DFT results

Crystal  System  Theory  Remark  Shortest bond from adsorbate F to surface Ta [Å]
SiMe3F adsorbed on bare cubic TaN(100), distorted  non-dissociative adsorption, θ = 0.65 nm⁻²  rev-vdW-DF2  the thin slab distorts; the surface is metastable, as it has a lower form; at best metastable, as a reacted form is lower in r2SCAN+rVV10  2.30